Simulation summary

| Formula | Symmetry | Case | Theory | Remark | Result |
|---|---|---|---|---|---|
| gas-phase dissociative electron attachment e⁻ + BH(OMe) → BH + OCH3⁻ | - | - | PBE0-D3(BJ)//ωB97X-D3(BJ) | not checked against measurements | 0 K thermochemical threshold energy 3.89 eV |
| Ta(CH<sub>3</sub>)<sub>2</sub>(NH<sub>3</sub>)Cl<sub>2</sub>* → Ta(CH<sub>3</sub>)<sub>2</sub>(NH<sub>2</sub>)Cl<sub>2</sub>* + H* on the N-terminated ε-TaN(10-11) surface | - | - | optB88-vdW//rev-vdW-DF2 | this method puts whole depositions too far uphill | ΔE<sub>r</sub> (each adsorbed species calculated separately) -1.11 eV |
| dissociative electron attachment to gas-phase SOBr yielding SO⁻ + Br | - | - | B2GP-PLYP-D3(BJ)//ωB97X-D3(BJ) | not checked against measurements | 0 K thermochemical threshold energy 0.68 eV |
| O<sub>2</sub>(ads) on PhEt/Ru(0001) (PhEt coverage 1.3 nm⁻²) | - | 1.59 nm² cell, PhEt: ethylbenzene | rev-vdW-DF2 | an adsorbed state may be short-lived | minimum bond length from adsorbed-species oxygen to surface ruthenium 1.98 Å; O-O bond length of the adsorbed species 1.47 Å |
| glassy TiO<sub>2</sub> | - | reaction Ti-O + H2 → Ti-H + H-O of one molecule with one Ti-O bond, one bond chosen for a low-lying TS, d(Ti–O) = 1.87 Å, ∠Ti–O–Ti = 101° and 124° from this bond, 5 O on the attacked Ti, 3 Ti on the leaving O | PBE0-D3(BJ) on r²SCAN+rVV10 geometries | barely checked against measurements; a learned potential made the glass; other bonds change too; probably about 0.2 eV too low, to judge by coupled cluster on molecules; the search is unsure in glasses with a metal; reducing the cations instead may be far more favourable; includes the molecule's move from another atom, where it may react more easily; the attacked bond doesn't fully break | transition-state energy above the molecule's lowest state beside the bond 0.48 eV |
| methylated amorphous SiO2 (a model of SiOCH), with 2.8 Si-CH3 and 1.4 OH per nm² | - | reaction O-H* + AlH3(NMe3) → O-AlH2(NMe3)* + H2 (AlH3(NMe3) = trihydrido(trimethylamine)aluminium), 1.45 nm² cell | HSE06-D3(BJ)//r²SCAN+rVV10 | r2SCAN+rVV10 missed its lab check on barriers; one patch of a glass that a learned potential made; the slab may have a lower form | activation barrier from the adsorbed state 0.56 eV; E<sub>TS</sub> relative to the separated reactants -0.31 eV |
| the reaction CH3* → CH2* + H* on Hf/N-terminated HfN(100) | - | - | harmonic transition-state theory on r²SCAN+rVV10//rev-vdW-DF2 | the same calculation in rev-vdW-DF2 missed its lab check on barriers; the program warned about an electronic state | lg(k<sub>fwd</sub>/s⁻¹) at 200 °C -2.9; lg(k<sub>fwd</sub>/s⁻¹) at 300 °C -0.2; lg(k<sub>fwd</sub>/s⁻¹) at 400 °C 1.6; log10 of the backward rate constant in site⁻¹ s⁻¹ at 300 °C and unit coverages 4.2 |
| O_i in a-In-Ga-Zn-O (In:Ga:Zn = 3:1:1) | - | at a site where it rests at charge 0 as a peroxide ion, with O bonded to Zn at 1.96 Å, In at 2.22 Å, In at 2.26 Å, and O bonded to Ga at 2.03 Å, Zn at 2.05 Å, In at 2.59 Å, Fermi level at the conduction band minimum, against ½O2 | HSE06 (relaxed in HSE06) | a learned potential made the glass; not checked against measurements, and a related check on crystals missed; one site in one model | energy required to form the defect in charge state 0 0.96 eV; energy required to form the defect in charge state -2 -0.81 eV |
| protonolysis reaction IrCl(CO)<sub>3</sub>(g) + CH<sub>3</sub>OH(g) → Ir(CH<sub>3</sub>O)(CO)<sub>3</sub>(g) + HCl(g) | - | - | ωB97X-D3(BJ) | - | distance between the newly bonded Ir and O atoms in the first product 1.97 Å; Mayer bond order (MBO) of the newly formed Ir–O bond in the first product 0.71; Hirshfeld stockholder charge on the first product's iridium atom 0.04 e; newly formed H–Cl bond distance in product 2 1.28 Å; Mayer bond order between the newly bonded H and Cl atoms in the second product 0.99 |
| indium arsenide | F-43m | perfect screw dislocation, Burgers vector 1/2⟨110⟩, line along ⟨110⟩, core structure: glide set, reconstructed with a double period, dipole array with cores 21 Å apart | r2SCAN meta-GGA | not checked against measurements | lower end of the bond-angle range in the core region 91 °; widest bond angle at the dislocation core 128 °; minimum relative change in atomic Voronoi volume at the dislocation core, relative to bulk -3.9 %; max[(V<sub>Voronoi</sub> − V<sub>bulk</sub>)/V<sub>bulk</sub>] over core atoms 8.8 % |
| gas-phase dissociative electron attachment e⁻ + SiCl2(OSiMe3) → SiCl2⁻ + OSiMe3 | - | - | r²SCAN-D4//ωB97X-D3(BJ) | not checked against measurements | 0 K thermochemical threshold energy 2.63 eV |
| a free-standing (001) film of 8 cation layers cut from polar orthorhombic (Pca21) ZrO2 | - | polar axis c, bare, faces named by its polarization as cut | HSE06 on r²SCAN+rVV10 geometries | not checked against measurements; the film left that phase as it relaxed, and what it became depends on the search | slab energy in excess of the bulk crystal divided by the total area of both surfaces 1.333 J/m2; total energy relative to the bulk m-phase (P21/c) 340.3 meV per cation; vacuum level difference between the polar faces (positive minus negative) -0.05 eV |
| dissociative electron ionisation of an isolated RuCl2(CO)4 molecule into RuCl(CO)4⁺, atomic chlorine and 2 outgoing electrons | - | - | r²SCAN-D4//ωB97X-D3(BJ) | not checked against measurements | 0 K thermochemical threshold energy 10.81 eV |
| amorphous WO3 with 4.1 OH per nm² (a model of tungsten's native oxide) | - | HfCl4 adsorbed on a full inhibitor layer of (dimethylamino)trimethylsilane (bound by SiMe3(NMe2) + H* → SiC3H9* + C2H7N; 2.7 per nm²), 1.46 nm² cell | transition-state theory on r²SCAN+rVV10 | not checked against measurements; one patch of a glass that a learned potential made; with estimated vibrations | log10[k<sub>des</sub>,mol (s⁻¹)] at 150 °C 12.9 |
| In-Ga-Zn oxide (amorphous, 2:2:1 metal atomic ratio) | - | O atom (bonded to 1 In, 2 Ga and 1 Zn at 1.88 to 2.34 Å), no defects, quench #3 | r2SCAN meta-GGA | such values missed their lab check; a learned potential made the glass | oxygen-17 quadrupolar coupling C_Q 3.66 MHz; asymmetry parameter η of the electric field gradient tensor 0.88 |
| gaseous Sc(vinyl)Cl2 | - | name: dichloro(vinyl)scandium | binary-encounter-Bethe (BEB) theory on Hartree-Fock orbitals with an ωB97M-V threshold | not checked against measurements; Hartree-Fock's electronic state may differ from DFT's | total electron impact ionisation cross-section at 12 eV 0.275 Å²; total electron impact ionisation cross-section at 15 eV 2.15 Å²; total electron impact ionisation cross-section at 20 eV 5.55 Å²; total electron impact ionisation cross-section at 30 eV 9.97 Å²; total electron impact ionisation cross-section at 50 eV 13.4 Å²; total electron impact ionisation cross-section at 70 eV 14.1 Å² |
| InGaZnO<sub>4</sub> in a low-density amorphous state at 5.24 g/cm³ | - | In atom (neighbours O at 2.02, 2.05, 2.15, 2.19 and 2.26 Å; nearest metal Ga at 2.88 Å), no defects, quench #6 | r²SCAN ΔSCF | not checked against measurements; a learned potential made the glass | ΔE<sub>B</sub>(In 3d) with respect to the pristine-film In average 0.24 eV |
| NiNb<sub>4</sub>Si | P4/mcc | r2SCAN-optimized geometry | r²SCAN + Boltzmann transport with a constant mean free path | this method missed its lab check; so anisotropic that a polycrystal's value can lie far from the mean | 1/(e·abs(mean R<sub>H</sub>)) at 295 K 1.83 ×10²² cm⁻³; μ<sub>H</sub>/λ at 295 K (mean free path λ in nm) 2.13 cm²/Vs |
| gas-phase dissociative electron attachment e⁻ + dmp → (CH3)2NCH2CH2CH⁻ + H | - | parent molecule: 3-dimethylaminopropyl radical | CCSD(T)//ωB97X-D3(BJ) | not checked against measurements | 0 K thermochemical threshold energy 3.94 eV |
| CH<sub>3</sub>Cl(ads) on the mixed Sc–Si termination of ScSi(010) (unit cell edges c < a < b) | - | - | r²SCAN+rVV10//rev-vdW-DF2 | the same calculation in rev-vdW-DF2 missed its lab check on binding energies; the program warned about an electronic state | harmonic free energy of adsorption at 10 Pa and 200 °C 0.41 eV; harmonic free energy of adsorption at 10 Pa and 300 °C 0.61 eV; harmonic free energy of adsorption at 10 Pa and 400 °C 0.82 eV |
| gas-phase reaction Fe(OAc)2 → Fe(OAc) + OAc | - | - | ωB97M-V//PBE0-D3(BJ) | not checked against measurements; the functionals disagree widely; a ground state's spin is unsure | bond strength as the dissociation enthalpy at T = 298 K 493.5 kJ mol⁻¹; ΔG<sub>rxn</sub> at 298 K and 1 bar 440 kJ mol⁻¹; ΔG<sub>rxn</sub> at 500 K and 1 bar 402 kJ mol⁻¹; ΔG<sub>rxn</sub> at 700 K and 1 bar 364 kJ mol⁻¹ |
| stepped Cl-covered Si(001)-(2×1) with SB steps of the rebonded type | - | reaction PH3(g) + Cl* → PH2* + HCl(g) (exchange with a surface group; the two bonds swap partners) at a surface Si atom that is rebonded to a step, surface supercell of 4.73 nm² | RPBE//r²SCAN+rVV10 | not checked against measurements; a higher saddle may lie on the way; the saddle covers only a later part of the step | activation energy from the adsorbed state 1.20 eV; E<sub>TS</sub> relative to separated reactants 1.51 eV; energy barrier of the reverse surface reaction, from adsorbed products 0.15 eV |
| amorphous HfO<sub>2</sub> surface bearing 6.7 OH groups per nm² | - | reaction [C2H5O]* + HfI4 → I* + [C2H5O]HfI3 at a full inhibitor layer of ethanol (bound by EtOH + OH* → C2H5O* + H2O; 5.9 per nm²), supercell area of 1.19 nm² | rev-vdW-DF2//r²SCAN+rVV10 | not checked against measurements; one patch of a glass that a learned potential made; other bonds change too | energy of the separated products relative to the separated reactants 0.07 eV |
| 5-layer stack of WSe2 in AbA BcB CaC BcB CbC stacking | - | anion positions in capital letters, lowest atomic plane first | r²SCAN+rVV10 | not checked against measurements | calculated energy band gap 1.24 eV |
| sapphire (alumina) | - | V<sub>Al</sub>–H<sub>i</sub> center, charge 0, spin 1, about C1 symmetry, nucleus: Al with 6 O at 1.83 to 1.96 Å, 1.87 Å from the atom with the most spin | r²SCAN on HSE06 geometries | the ground state is unsure; the isotropic part lacks core polarization | ²⁷Al Fermi contact coupling A<sub>iso</sub> -11.7 MHz; axial part b of the aluminum-27 hyperfine interaction (A∥ = A<sub>iso</sub> + 2b) 0.54 MHz |
| hexagonal lanthanum oxide | - | Bi<sub>La</sub> | DD-RSH-CAM | this charge state isn't settled | shortest Bi–O bond length, q = -4 2.40 Å; magnitude of the Bi displacement from its lattice site for defect charge -4 0.80 Å |
| elementary step CH<sub>3</sub>NH* + * → CH<sub>3</sub>* + NH* on W(110) | - | - | harmonic transition-state theory on optB88-vdW//rev-vdW-DF2 | the same calculation in rev-vdW-DF2 missed its lab check on barriers | lg(k<sub>fwd</sub>/s⁻¹) at 200 °C 0.4; lg(k<sub>fwd</sub>/s⁻¹) at 300 °C 2.7; lg(k<sub>fwd</sub>/s⁻¹) at 400 °C 4.3; log10 of the backward rate constant in site⁻¹ s⁻¹ at 300 °C and unit coverages -9.6 |
| clean Mo(110) surface | - | tricarbonyl(cycloheptatriene)molybdenum adsorbed on a full inhibitor layer of 3-hexyne (bound by hexyne → C6H9* + ½ H2; 3.3 per nm²), less one molecule per cell,, supercell area of 1.54 nm² | r²SCAN+rVV10 | not checked against measurements | molecular adsorption energy, E(surface + molecule) − E(surface) − E(molecule) -0.67 eV |
| gaseous PbH | - | name: lead monohydride | B2GP-PLYP-D3(BJ)//ωB97X-D3(BJ) | not checked against measurements | VIE 7.23 eV; adiabatic IE 7.23 eV; vertical EA 0.78 eV; adiabatic electron affinity EA_ad 0.80 eV; vertical detachment energy of the anion 0.80 eV |
| gaseous PtCl2 | - | name: platinum dichloride | ωB97M-V//ωB97X-D3(BJ) | - | Pt(5d) character of the attached electron's orbital at the anion's equilibrium geometry 70 %; Cl(3p) character of the attached electron's orbital at the anion's equilibrium geometry 29 %; RMS orbital radius of the additional electron in the relaxed negative ion 1.7 Å |
| In-Ga-Zn oxide (amorphous, 1:3:6 metal atomic ratio) | - | O atom (bonded to 1 In and 3 Zn at 1.93 to 2.21 Å), no defects, quench #3 | HSE06 on r²SCAN geometries | such values missed their lab check; a learned potential made the glass | oxygen-17 quadrupolar coupling C_Q 2.36 MHz |
| N-covered CoSi<sub>2</sub>(110) surface with Co/Si termination (atomic N adlayer) | - | A = 1.21 nm² | RPBE//rev-vdW-DF2 | not checked against measurements; the surface itself rearranges | mean formation energy per adsorbate at 4.9 per nm², against N<sub>2</sub>(g) -0.10 eV; mean formation energy per adsorbate at 15.7 per nm², against N<sub>2</sub>(g) 0.01 eV |